First-principles data

- Sc₅ZrPd₆ (Immm, #71): r2SCAN bare Drude plasma energy 5.44 eV, unscreened plasma energy (minimum over polarisation directions) 5.09 eV, lowest-energy plasmon 10.90 eV, Q_LSP (−ε′/ε″) at 633 nm 0.85, solar absorptance of an opaque sample 39 %, daylight transmittance of a 10 nm film 59 %
- Cu₂Au₇Al₂ (Immm, #71): r2SCAN electric field gradient Vzz at Cu -3.28 ×10²¹ V/m², EFG asymmetry parameter η at the Cu site 0.33, magnitude of the Cu quadrupole coupling constant 17.4 MHz, highest ν_NQR(Cu) 8.87 MHz, electric field gradient Vzz at Al 1.60 ×10²¹ V/m², EFG asymmetry parameter η at the Al site 0.77
- Y₂IrB₆ (Pbam, #55): r2SCAN total DOS at the Fermi energy calculated with SOC 0.26 per eV per atom, E_coh (SOC) 6.43 eV per atom
- TiCo3Zn2 (Cmmm): r2SCAN average Bader charge of Ti 1.36 e, average Bader charge of Co -0.48 e, average Bader charge of Zn 0.04 e
- YNi2 (P6/mmm): r2SCAN Y 4d orbital occupancy per atom 2.1, normalized first moment of the occupied Y 4d projected density of states about EF -2.57 eV, Ni 3d orbital occupancy per atom 8.9, normalized first moment of the occupied Ni 3d projected density of states about EF -2.11 eV
- Fe₄Ni₃Si (Immm, #71): HSE06 calculated bandgap 0.00 eV
- Sc2Rh5B4 (Fmmm): r2SCAN imaginary dielectric function ε2 (interband only) at 3 eV 12, imaginary dielectric function ε2 (interband only) at 5 eV 8.7
- YPdAu (I4mm, #107): r2SCAN volume-normalized absorption cross section of a small nanosphere in water (400–700 nm) 18 μm²/μm³, volume-normalized absorption cross section of a small nanosphere in water (700–1350 nm) 7.2 μm²/μm³
- C₁₀H₁₉NO₆ (P1, #1): r2SCAN+rVV10 B0 19 GPa
- Cu₂PdAlSe₄ (I4̄2m, #121): r2SCAN ρλ product along the least favorable axis 24.7 ×10⁻¹⁶ Ω m²
- Ti2VPt (Ama2): r2SCAN net magnetization 0.00 μ_B/atom
- Y₂IrO₆ (P4₂/mnm, #136): r2SCAN me* in the ab plane 3.1 m0, c-axis electron effective mass 2.1 m0
- TlCeNiF₆ (P3̄1c, #163): r2SCAN+U net magnetization 0.33 μ_B/atom
- Ce₃GaBr₃ (Pm3̄m, #221): r2SCAN+rVV10 density of states at the Fermi energy 0.54 per eV per atom
- FePd₂Pt₃ (Cmmm, #65): r2SCAN density of states at the Fermi energy 0.65 per eV per atom
- Ba₂PdPtZn₆ (Fm3̄m, #225): r2SCAN density of states at the Fermi energy 0.38 per eV per atom
- Tl₃Mn₂CrTe₆ (C2/m, #12): r2SCAN+rVV10 Cr–Te nearest-neighbor distance 2.78 Å, Mn–Te nearest-neighbor distance 2.82 Å, Tl–Te nearest-neighbor distance 3.31 Å
- Sc4Mg3 (I4/mmm): r2SCAN shear modulus of elasticity 32.9 GPa, Young's modulus E 80.8 GPa, Poisson's ratio 0.23, ρ 2.51 g/cm^3, hydrostatic bulk modulus 49.8 GPa, universal anisotropy index (5G_V/GR + KV/KR − 6) 2.2
- HfMn₂Al₅ (I4/mmm, #139): r2SCAN bare Drude plasma energy 3.23 eV, unscreened plasma energy (minimum over polarisation directions) 2.25 eV, lowest-energy plasmon 17.08 eV, solar absorptance of an opaque sample 44 %, daylight transmittance of a 10 nm film 19 %, spectral extent of optical hyperbolicity 0.00 eV
- V₆MnRh (Amm2, #38): r2SCAN relative change in magnetic moment per unit volumetric strain, (dM/M)/(dV/V) 18.1, hydrostatic bulk modulus 155 GPa
- CaGdPd₄In₂ (P6̄m2, #187): r2SCAN Pd–In nearest-neighbor distance 2.74 Å, Gd–Pd nearest-neighbor distance 2.94 Å, Ca–Pd nearest-neighbor distance 3.03 Å
- BaPdV₂O₈ (P3̄, #147): r2SCAN pressure derivative of the band gap 19.7 meV/GPa, calculated V(dE_g/dV) -0.86 eV, calculated V(∂Eg^dir/∂V) -0.80 eV, hydrostatic bulk modulus 43.5 GPa
- Zr₂Ni₂Pd (P4/mbm, #127): r2SCAN magnitude of the Ni quadrupole coupling constant 30.7 MHz, highest ν_NQR(Ni) 15.4 MHz, electric field gradient Vzz at Pd 9.89 ×10²¹ V/m², EFG asymmetry parameter η at the Pd site 0.00, magnitude of the Pd quadrupole coupling constant 158 MHz, highest ν_NQR(Pd) 47.3 MHz
- Ti2W3As4 (Cm): r2SCAN unscreened plasma frequency 1.86 eV, Fermi velocity vF (rms) 2.66 ×10⁵ m/s, λ × ρ0 40.0 ×10⁻¹⁶ Ω m², minimum plasma frequency 1.74 eV, ωp,max 1.93 eV, figure of merit ρλ along the optimal transport axis 37.6 ×10⁻¹⁶ Ω m²